DFT results

Within PBE+SOC, Nb2TaC3 (space group P-3m1) (on the lattice of Hf2TaC3) is found to have an electronic DOS in a window of about ±0.2 eV centered on the Fermi energy of 0.350 states/eV per atom.

Within LDA, fcc Ba is found to have an electronic DOS in a window of about ±0.2 eV centered on the Fermi energy of 1.643 states/eV per atom and an average band velocity magnitude at EF of 3.391 10⁵ m/s.